monoclinic Sr2GdMoO6 [P21/c, #14] by r2SCAN+U → incompressibility 142 GPa